Calculated properties

Sn1 Zr2 in No. 129
functional: optPBE-vdW
electronic density of states near the Fermi level (within about 0.4 eV): 0.852 states/eV per atom

P6 Pb2 Si1 Zn3 in No. 5
functional: PBEsol+D3(BJ)
electronic density of states near the Fermi level (within about 0.4 eV): 0.085 states/eV per atom

Al1 Ba2 Ga5 Mg2 in No. 21
functional: DFT-HSE06
electronic density of states near the Fermi level (within about 0.4 eV): 0.296 states/eV per atom
maximum zone-centre vibrational frequency of the computational cell: 245.9 cm⁻¹
E_mix (ref. BaMgGa₃ and BaMgAl₃, both I4̄m2): -19.35 meV/atom

SrRu2GeP in I4mm
functional: r2SCAN+SOC
electronic density of states near the Fermi level (within about 0.4 eV): 0.438 states/eV per atom

N3 Ta2 V1 in No. 190
functional: WC
electronic density of states near the Fermi level (within about 0.4 eV): 0.258 states/eV per atom

Hf1 In1 Sc2 in No. 123
functional: DFT-r2SCAN
electronic density of states near the Fermi level (within about 0.4 eV): 0.917 states/eV per atom
maximum zone-centre vibrational frequency of the computational cell: 239.1 cm⁻¹

Cu2 Mo1 Rh4 W1 in No. 65
functional: DFT-HSE06
electronic density of states near the Fermi level (within about 0.4 eV): 0.370 states/eV per atom
isotropic shear modulus μ (Hill approximation): 115.6 GPa
Young's modulus (Voigt–Reuss–Hill average): 304.4 GPa
maximum zone-centre vibrational frequency of the computational cell: 259.2 cm⁻¹
E_mix (ref. WRh₂Cu and MoRh₂Cu, both I4/mmm): -0.011 meV/atom
ν (Hill average): 0.317

Cd5 Hg1 O6 in No. 12
functional: r2SCAN+D3(BJ)-ATM
remark: doubtful
electronic density of states near the Fermi level (within about 0.4 eV): 0.241 states/eV per atom

Re1 Sn4 in No. 139
functional: optB86b-vdW
electronic density of states near the Fermi level (within about 0.4 eV): 0.520 states/eV per atom

La1 Os2 Si2 in No. 139, fixed TbOs₂Si₂ cell
functional: LDA+U+SOC
electronic density of states near the Fermi level (within about 0.4 eV): 0.530 states/eV per atom

Ag1 Ca1 F4 in No. 140
functional: DFT-r2SCAN
electronic density of states near the Fermi level (within about 0.4 eV): 0.442 states/eV per atom

Mg2Ni4AsP3 in Amm2
functional: DFT-PBEsol
electronic density of states near the Fermi level (within about 0.4 eV): 0.428 states/eV per atom
isotropic shear modulus μ (Hill approximation): 32.21 GPa
Young's modulus (Voigt–Reuss–Hill average): 89.53 GPa
maximum zone-centre vibrational frequency of the computational cell: 494.5 cm⁻¹
ν (Hill average): 0.390
polycrystalline longitudinal sound velocity: 5.691 km s⁻¹

Mo4 Ta1 in No. 2
functional: DFT-PBEsol
electronic density of states near the Fermi level (within about 0.4 eV): 0.508 states/eV per atom

Al1 Ba2 Mg2 in No. 12
functional: DFT-r2SCAN
electronic density of states near the Fermi level (within about 0.4 eV): 0.707 states/eV per atom
maximum zone-centre vibrational frequency of the computational cell: 259.1 cm⁻¹

Co1 Ni1 Ta1 in No. 74
functional: revTPSS
electronic density of states near the Fermi level (within about 0.4 eV): 1.184 states/eV per atom

Pt2 S3 Se3 Ta1 in No. 8
functional: HISS
electronic density of states near the Fermi level (within about 0.4 eV): 0.318 states/eV per atom

Al1 Cu4 Ga1 S6 in No. 8
functional: DFT (LDA)
electronic density of states near the Fermi level (within about 0.4 eV): 0.508 states/eV per atom

SrNbO2 in R-3m
functional: rMGGAC
electronic density of states near the Fermi level (within about 0.4 eV): 0.437 states/eV per atom

C1 N5 Nb6 in No. 155
functional: DFT-HSE06
electronic density of states near the Fermi level (within about 0.4 eV): 0.278 states/eV per atom

Cd2 In1 Pt9 in No. 164
functional: DFT-HSE06
electronic density of states near the Fermi level (within about 0.4 eV): 0.665 states/eV per atom
maximum zone-centre vibrational frequency of the computational cell: 189.0 cm⁻¹
E_mix (ref. Pt₃In and Pt₃Cd, both Pm3̄m): 2.494 meV/atom

Co6 Hf1 Sc4 Ti1 in No. 139
functional: DFT-PBEsol
electronic density of states near the Fermi level (within about 0.4 eV): 0.647 states/eV per atom
spin polarization ratio near the Fermi energy: 15.66 %
largest local spin magnetic moment μ_spin: 0.566 μ_B

Ag1 Ta1 in No. 12
functional: DFT-HSE06
electronic density of states near the Fermi level (within about 0.4 eV): 0.690 states/eV per atom
maximum zone-centre vibrational frequency of the computational cell: 179.1 cm⁻¹

Mg4 Ni1 Rh1 in No. 97
functional: DFT-r2SCAN
electronic density of states near the Fermi level (within about 0.4 eV): 0.432 states/eV per atom
isotropic shear modulus μ (Hill approximation): 32.54 GPa
Young's modulus (Voigt–Reuss–Hill average): 84.30 GPa
elastic modulus C11: 100.5 GPa
elastic modulus C12: 68.23 GPa
elastic modulus C13: 39.28 GPa

Li4 Pb1 Rh4 Si3 in No. 107
functional: DFT-PBEsol
electronic density of states near the Fermi level (within about 0.4 eV): 0.235 states/eV per atom
isotropic shear modulus μ (Hill approximation): 23.99 GPa
Young's modulus (Voigt–Reuss–Hill average): 63.47 GPa
elastic modulus C11: 177.5 GPa
elastic modulus C12: 14.70 GPa
elastic modulus C13: 26.14 GPa